Calculated properties

Compound; Symmetry; Case; Method; EA [eV]
BaCo₂(PO₄)₂; R3̄; (011̄5) surface, O-terminated, with O beneath, from the bulk band edges; r2SCAN+U; 4.1